With hybrid DFT (HSE06), we obtain for a Si dangling bond (backed by two Si and one O) with added H near the interface of SiO2 on Si0.75Ge0.25(001) strained to Si (0.8 Å from interface 2 on the Si₀.₇₅Ge₀.₂₅ side) (remark: one site in one model; shallow levels aren't counted; a lower structure may be missing) a stable charge from the valence band maximum to the conduction band minimum of Si₀.₇₅Ge₀.₂₅ of 0.00 e.